Simulation summary

| Formula | Space group | Method | Lattice constant a [Å] | Lattice constant c [Å] | Density [g/cm³] | Mean distance to the nearest neighbour [Å] |
|---|---|---|---|---|---|---|
| rhombohedral Li₂NbBiO₆ | R3̄ | GGA-PBEsol | 5.210 | 14.31 | 6.095 | 1.972 |